tetragonal Li2PdPbO4 (space group #119); SevenNet-0 (machine-learned potential); min. optical phonon freq. at Γ (imag. as negative) -46.91 cm^-1
tetragonal MnFe (space group #123), uniaxially strained by +2.4% along [001], zero transverse strain; PBEsol (remark: doubtful); min. optical phonon freq. at Γ (imag. as negative) 138.2 cm^-1
Ir3RhAl4 (space group Im-3m); PET-OMat-S (machine-learned potential); min. optical phonon freq. at Γ (imag. as negative) 122.2 cm^-1
trigonal In2Ga3AlP6 (space group #156); PBEsol; min. optical phonon freq. at Γ (imag. as negative) 40.14 cm^-1